Computed values

compound & case & functional & remark & harmonic frequency [1/cm] \\
\hline
a-SiO$_{2}$ (4.1 OH/nm²) & gain peak (mostly the symmetric C-H stretch of CH3 bonded to N) in the infrared difference spectrum (after less before, reacting groups only, field normal to the surface, 20 cm-1 line width) of the step O-H* + O-Hf(C5H5)(NMe2)2* → (O)2Hf(C5H5)(NMe2)* + HNMe2 (earlier: HfCp(NMe2)3 binds at O-H and loses NMe2 as HNMe2), cell covering 1.5 square nanometres & r²SCAN+rVV10 & such values missed their lab check in r2SCAN+rVV10; one small patch, and a learned potential made the glass; the product may have lower forms & 2960 \\